First-principles data

alpha-quartz SiO2 [P3221], (0001) surface, 7.3 Å film | PBE0@PBE | ionisation energy: 10.21 eV; vs expt.: SiO2 (amorphous): ionisation energy 9.4 eV
LiPdGa₂ [Fm3̄m], Co_Pd, 1 in 8 | r2SCAN meta-GGA | DOS near E_F (about ±0.4 eV): 0.256 states/eV per atom